First-principles data

The neutral oxygen self-interstitial in Ca3TaO6 (R-3, no. 148) (cell size N_atoms = 40) was studied in r2SCAN, where its density of states N(E) averaged over approximately E_F ± 0.4 eV equals 0.561 states/eV per atom.
Within optPBE-vdW, neutral hydrogen in an interstitial position in La6Ir2PtNi (R3, no. 146) (cell size N_atoms = 30) is found to have a density of states N(E) averaged over approximately E_F ± 0.4 eV of 0.771 states/eV per atom.
Manganese substituting for tungsten in ditungsten boride (I4/mcm, no. 140) (dopant: Mn, 25%) was studied in BLYP, where its density of states N(E) averaged over approximately E_F ± 0.4 eV equals 0.574 states/eV per atom, its degree of spin polarisation around E_F equals -10.23 %, its cell spin magnetic moment equals 1.762 Bohr magnetons and its maximum local spin moment equals 1.842 Bohr magnetons.
LaPdGaAl (R3m, no. 160) was studied in vdW-DF2, where its density of states N(E) averaged over approximately E_F ± 0.4 eV equals 0.720 states/eV per atom.
Within r2SCAN, a neutral vacancy on the barium sublattice (next to 10 Ba and 2 La) in Ba8La (I4/mmm, no. 139) (cell size N_atoms = 27) is found to have a density of states N(E) averaged over approximately E_F ± 0.4 eV of 1.753 states/eV per atom.
Iron substituting for copper in NiAs-type SnCu (substitution level 1/16) was studied in r2SCAN, where its density of states N(E) averaged over approximately E_F ± 0.4 eV equals 0.329 states/eV per atom, its degree of spin polarisation around E_F equals -9.54 %, its cell spin magnetic moment equals 2.387 Bohr magnetons and its maximum local spin moment equals 2.549 Bohr magnetons.
Within HISS, a neutral Ca interstitial in Ca3Ag2Al9 (C2/m) (28-atom cell) is found to have a density of states N(E) averaged over approximately E_F ± 0.4 eV of 0.270 states/eV per atom.
Within PBEsol, a neutral vacancy on the platinum sublattice (next to 10 Cu and 2 Pt) in Pt3Cu7 (P-1, no. 2) (cell size N_atoms = 30) is found to have a density of states N(E) averaged over approximately E_F ± 0.4 eV of 0.475 states/eV per atom.
A neutral indium antisite on the titanium site in Hf2Ti4In2C (I4/mmm, no. 139) (cell size N_atoms = 36) was studied in r2SCAN, where its density of states N(E) averaged over approximately E_F ± 0.4 eV equals 0.864 states/eV per atom.
Within r2SCAN, YbPdPb (P-62m) (remark: doubtful: the average over energy may be far from the value at the Fermi level itself, and can even change the other way) is found to have a density of states N(E) averaged over approximately E_F ± 0.4 eV of 4.357 states/eV per atom.
Within r2SCAN, a neutral manganese antisite on the tin site in Zr6MnSn2 (P-62m, no. 189) (cell size N_atoms = 27) (remark: doubtful: the cells may be in different spin or electronic states, so their differences needn't come from the stated change) is found to have a density of states N(E) averaged over approximately E_F ± 0.4 eV of 0.955 states/eV per atom, a degree of spin polarisation around E_F of 1.59 % and a cell spin magnetic moment of 7.556 Bohr magnetons.
Cu4Ga3FeS8 (C2, no. 5) was studied in PBEsol (remark: doubtful: it relaxed to a cell whose proportions differ from the given one's by over 8%), where its density of states N(E) averaged over approximately E_F ± 0.4 eV equals 0.299 states/eV per atom, its degree of spin polarisation around E_F equals -12.95 % and its maximum local spin moment equals 3.107 Bohr magnetons.
Silicon substituting for aluminum in CoAl2 (P4/mmm, no. 123) (substitution level 1/16) was studied in PBEsol, where its density of states N(E) averaged over approximately E_F ± 0.4 eV equals 0.467 states/eV per atom.
Cadmium substituting for silver (next to 2 Ag and 10 Au) in Au7Ag3 (C2/m, no. 12) (dopant: Cd, 16.7%) was studied in r2SCAN (remark: doubtful: the k-mesh, or the interpolation on it, may be too coarse), where its density of states N(E) averaged over approximately E_F ± 0.4 eV equals 0.249 states/eV per atom.
ordered Sr0.5Ca0.5Pt4B (P-31m, no. 162) was studied in HSEsol, where its density of states N(E) averaged over approximately E_F ± 0.4 eV equals 0.372 states/eV per atom.
Within PBEsol, Y3Sc2GaSe6 (Cm) is found to have a density of states N(E) averaged over approximately E_F ± 0.4 eV of 0.466 states/eV per atom, a Hill shear modulus of 42.00 GPa, a Hill-averaged Young's modulus of 105.3 GPa, a Γ-point frequency of the computational cell's topmost phonon branch of 236.3 1/cm, a ΔE_mix vs. R3m YScSe2 and R3m YGaSe2 of 9.459 meV/atom and a Poisson's ratio (Voigt–Reuss–Hill average) of 0.254.
Cadmium substituting for gold in Ba2Au (P-3m1, no. 164) (substitution level 1/9) was studied in HISS, where its density of states N(E) averaged over approximately E_F ± 0.4 eV equals 0.758 states/eV per atom.
Within HSE06, neutral boron in an interstitial position in TiCuAl6 (P4/mmm, no. 123) (cell size N_atoms = 32) is found to have a density of states N(E) averaged over approximately E_F ± 0.4 eV of 0.376 states/eV per atom.
A neutral vacancy on the silicon sublattice (4-fold site) in Pt2GeSi2 (P-1, no. 2) (cell size N_atoms = 30) was studied in r2SCAN+D3(BJ), where its density of states N(E) averaged over approximately E_F ± 0.4 eV equals 0.311 states/eV per atom.
Within r2SCAN, germanium substituting for silicon in FeAl6Si2 (P-62m, no. 189) (substitution level 1/6) is found to have a density of states N(E) averaged over approximately E_F ± 0.4 eV of 0.345 states/eV per atom.
Within LDA, tellurium substituting for sulfur in Cu3AsS4 (P-43m, no. 215) (substitution level 1/16) is found to have a density of states N(E) averaged over approximately E_F ± 0.4 eV of 0.393 states/eV per atom.
Ga4NAs3 (Amm2) was studied in LDA, where its density of states N(E) averaged over approximately E_F ± 0.4 eV equals 0.145 states/eV per atom.
Arsenic substituting for indium in D019 Ti3In (dopant: As, 25%) was studied in MN15-L, where its density of states N(E) averaged over approximately E_F ± 0.4 eV equals 0.978 states/eV per atom.
Within PBEsol, Ag substituting for Ni in AuNiBi (F-43m) (1 in 8) is found to have a density of states N(E) averaged over approximately E_F ± 0.4 eV of 0.481 states/eV per atom.